When the (001) surface of MnNi2 [I41/amd] (21.5 Å film) is calculated with MACE-MPA-0 (machine-learned potential), the surface energy σ is 2.0 J m-2.
We ran GGA-PBEsol on a GaAg3Sr(100) slab [I4mm] (7.0 Å thick) and found that its surface energy σ is 0.9 J m-2.
We ran GGA-PBEsol on a Ga5PAs4(100) slab [Imm2] (4.0 Å thick) and found that its surface energy σ is 0.6 J m-2.
We ran GGA-PBEsol on an In3ZnAg3(0001) slab [P6_3/mmc] (4.5 Å thick) and found that its surface energy σ is 0.8 J m-2.
We ran r²SCAN on a NiPt2Co(110) slab [Pmm2] (4.3 Å thick) and found that its surface energy σ is 1.8 J m-2.
When an In2SbBi(110) slab [I-42d] (4.7 Å thick) is calculated with LDA, the surface energy σ is 0.4 J m-2.
We ran HSE on a SnBe2GeP4(100) slab [I-4] (5.3 Å thick) (remark: doubtful: it includes the strain energy of another functional's geometry) and found that its surface energy σ is 0.9 J m-2.
We ran r²SCAN on a CuScOS(11-20) slab [R-3m] (3.6 Å thick) and found that its surface energy σ is 0.8 J m-2.
We ran HSE on a ZrMgSe2(10-10) slab [P6_3/mmc] (9.6 Å thick) (remark: doubtful: it includes the strain energy of another functional's geometry) and found that its surface energy σ is 1.1 J m-2.
When a Nb4Ta3(110) slab [I4/mmm] (9.3 Å thick) is calculated with HSE (remark: doubtful: it includes the strain energy of another functional's geometry), the surface energy σ is 2.4 J m-2.
We ran r²SCAN on a rubidium copper trichloride(100) slab [I4/mcm] (14.1 Å thick) and found that its surface energy σ is 0.2 J m-2.
When a chalcopyrite CGSe(110) slab [I-42d] (7.9 Å thick) is calculated with PBEsol+D3, the surface energy σ is 0.7 J m-2.